{"formula": "hexagonal gallium(II) telluride", "case": "-1.2% uniaxial strain along [1-100]", "xc": "rVV10", "D(E) averaged from about 0.2 eV below to about 0.2 eV above E_F [states/eV per atom]": 0.024, "energy difference ΔE with respect to the unstrained lattice [meV per atom]": 0.836, "uniaxial normal stress (compression negative) [GPa]": -0.719}
{"formula": "GdSnN", "sg": "P4/nmm", "case": "at 2 GPa", "xc": "PBEsol+SOC", "computed energy band gap [eV]": 0.00}
{"formula": "copper(I) tetracyanoborate (CuBC4N4)", "sg": "P-43m", "case": "-4.5% uniaxial strain along [001], other dimensions held", "xc": "HSEsol", "remark": "without LO-TO splitting", "highest optical phonon frequency at Γ [1/cm]": 2413}
{"formula": "SnPt2S2Te2Se2", "sg": "Cm", "xc": "r²SCAN+D3(BJ)", "frequency of the highest optical mode at Γ in the computed cell [1/cm]": 296.5, "mixing energy relative to SnPt2S2Se4 and SnPt2S2Te4 in the C2/m structure [meV per atom]": 9.839}
{"formula": "GeSc2S4", "sg": "R3m", "xc": "optB88-vdW", "E_f [eV atom⁻¹]": -1.65}
{"formula": "ordered InSbTe0.5Se2.5", "sg": "Pm", "xc": "r²SCAN+D3(BJ)", "harmonic mean of the directional hole effective masses [m_e]": 0.529, "frequency of the highest optical mode at Γ in the computed cell [1/cm]": 202.2, "mixing energy relative to InSbTe3 and InSbSe3 in the R3m structure [meV per atom]": 20.92}
{"formula": "gamma titanium monoaluminide", "case": "-3% uniaxial strain along [001]", "xc": "PBEsol", "average volume per atom [Å³ per atom]": 15.6}
{"formula": "Mg2HgZnTe2S2", "sg": "Fmm2", "xc": "PBEsol", "E_f [eV atom⁻¹]": -0.71}
{"formula": "Cs3NaTe", "sg": "Pm-3m", "xc": "SOGGA", "remark": "without LO-TO splitting", "highest optical phonon frequency at Γ [1/cm]": 89}
{"formula": "Ti3AuN", "sg": "Pm-3m", "case": "+3% biaxial strain in the (001) plane", "xc": "r²SCAN+D3(BJ)-ATM", "computed energy band gap [eV]": 0.00}
{"formula": "ZnAlSbTe", "sg": "R3m", "xc": "PET-OMat-S (machine-learned potential)", "average volume per atom [Å³ per atom]": 29.9}
{"formula": "Nb5Mo", "sg": "Cmmm", "case": "-3.6% uniaxial strain along [010]", "xc": "TM", "D(E) averaged from about 0.2 eV below to about 0.2 eV above E_F [states/eV per atom]": 1.196}
{"formula": "LaIrH6", "sg": "R-3m", "case": "-1.2% biaxial strain in the (11-20) plane", "xc": "r²SCAN", "remark": "without LO-TO splitting", "highest optical phonon frequency at Γ [1/cm]": 2164}
{"formula": "ordered Mg0.5Zn0.5Se0.5Te0.5", "sg": "R3m", "case": "-0.8% biaxial strain in the (0001) plane", "xc": "PBEsol", "computed energy band gap [eV]": 1.52}
{"formula": "In3GaAlN5", "sg": "R3m", "xc": "r²SCAN+D4", "computed smallest direct gap [eV]": 0.477}
{"formula": "Cs2SnH6", "sg": "P-3m1", "xc": "HSE06", "compression modulus [GPa]": 13}